compound, symmetry, case, theory, result
Al1 Mo2 W1, "P4/mmm, tetragonal", -, DFT-PBEsol, V/N 15.2 Å^3/atom
Au3 In3 Sn1, "R-3, rhombohedral", "Ge substituting for Sn, 1/4 substitution", DFT-HSE06, density of states within about 0.4 eV of the Fermi energy 0.334 states/eV per atom